DFT results

At the r2SCAN+rVV10 level, a Ga dangling bond back-bonded to three N atoms near the interface of SiO₂ on the polar faces of Al₀.₂₅Ga₀.₇₅N (0.6 Å into the Al0.25Ga0.75N from interface 1, the metal face, (0001), of Al0.25Ga0.75N against SiO2, total charge 0, reaction: among the atoms of Ga-H + H2O, a step that breaks Ga-H, Ga-O and O-H and forms Al-O, Ga-O and H-H) (remark: one path at one site in one model; may include a change elsewhere in the stack; not checked against measurements) shows a reaction energy ΔE_r (E_FS − E_IS) of 0.93 eV.